TiRu3 in P63/mmc, on the lattice of MoRu3 | HISS | theoretical band gap 0.00 eV
B6PAs3Sb2 in P3m1 | DFT-PBEsol | heat of formation 0.12 eV atom⁻¹
Ag3BiSe4 in I-42m | DFT-HSE06 | theoretical band gap 0.00 eV
Ti3Al in Pm-3m, on the lattice of Ti3In | WC (remark: doubtful) | mean Fermi velocity ⟨vF⟩ 1.525 10⁵ m/s